formula; symmetry; theory; formation energy per atom [eV atom⁻¹]
Ga2TiO2; C2221, orthorhombic; DFT (r2SCAN); -1.94
Mg2Fe2Se5; Pca21, orthorhombic; r2SCAN+rVV10; -0.76